First-principles data

Formula	Space group	Case	Theory	Remark	Result
a shorted capacitor of wurtzite Al0.67Sc0.33N (0001) between Ta(110) electrodes	-	8 cation planes thick, ordered alloy with zigzag chains of the rarer cation, bcc Ta strained to fit the film, single domain	RPBE on r²SCAN+rVV10 geometries	not checked against measurements; the electrode is strained by up to 5.2%; an interface reacted	electric field in the film perpendicular to the interfaces (positive in the polarisation direction) 0.5 MV/cm
rutile GeO2	P42/mnm, tetragonal	Mg(i) defect, in the most stable geometry along its diffusion pathway	r2SCAN	not checked against measurements	lowest principal value of the force dipole tensor at defect charge q = +2, Fermi level at the top of the valence band (positive when it dilates the crystal) 7.3 eV; P2 (principal elastic dipole components ordered P1 ≤ P2 ≤ P3, positive = expansive), q = +2, EF = E_VBM 19.7 eV; most positive principal value of the elastic dipole tensor for charge state +2, Fermi level pinned at the VBM (positive for an expansive defect) 32.1 eV
freestanding (201)-oriented antipolar Pbca HfO2 thin film with a thickness of 7 cation layers	-	10.0 x 5.2 x 5.0 Å reference cell for hkl, uncovered surfaces	r²SCAN+rVV10	not checked against measurements	separation of cation layers 1 and 2 (layer 1 outermost, mean of the two faces) 1.687 Å; separation of cation layers 2 and 3 (layer 1 outermost, mean of the two faces) 1.755 Å; separation of cation layers 3 and 4 (layer 1 outermost, mean of the two faces) 1.770 Å
GB diffusion of Pd in the Σ5 (310)[001] symmetric tilt GB of fcc Au	-	-	PBEsol	the same calculation in r2SCAN missed its lab check; may depend on the cell's width	energy of the Pd interstitial/interstitialcy relative to the lowest-energy Pd configuration there 0.94 eV
La,Ti-codoped t-ZrO2 (P42/nmc) with 12.5% La and 6.25% Ti on the cation sublattice and 3.12% of O sites vacant for charge compensation	-	zero external stress, random alloy modelled by one Zr26La4Ti2O62 SQS	r²SCAN+rVV10	not checked against measurements; the tetragonal cell is distorted, and is tetragonal only on average	mean electronic dielectric constant 5.04
decomposition of surface-bound CF3C(O)CC(CF3)O to surface-bound CF2C(O)CC(CF3)O and fluorine adatom on Cu(111)	-	-	RPBE//rev-vdW-DF2	not checked against measurements	reaction energy with each species adsorbed separately 0.94 eV
a-InZnO (In:Zn = 1:3)	-	Zn atom (bonded to 5 O; 2.70 Å from the defect) at interstitial H (charge -1; as a hydroxyl; nearest metals Zn at 2.4 Å, Zn at 2.5 Å, Zn at 2.6 Å, Zn at 2.6 Å and Zn at 2.7 Å)	HSE06 on r²SCAN geometries	such values missed their lab check; a learned potential made the glass; it may ionize in a larger cell; metals trap two of the electrons, and in HSE06 such forms are almost never as stable as charge +1	⁶⁷Zn quadrupolar coupling constant C_Q 13.9 MHz
interstitial F in amorphous In-Ga oxide (In:Ga = 3:1)	-	at a site where it rests at charge -1 as a fluoride ion, with F bonded to In at 2.05 Å, In at 2.18 Å, Fermi level at the conduction band minimum, against ½F2	HSE06 (relaxed in HSE06)	a learned potential made the glass; not checked against measurements; one site in one model	E_form, charge state -1 -2.81 eV